Computed values

K4H3F in #139, P = 3 GPa / WC / volume 18 Å³/atom
Mg4K2Cs2SbAs3 in #107, +1.5% (001) biaxial strain / r²SCAN / volume 31 Å³/atom
Cu2AuMg3 in #164 / r²SCAN / volume 16 Å³/atom
Cd4HgSTe4 in R3m / Stillinger-Weber (force field) / volume 32 Å³/atom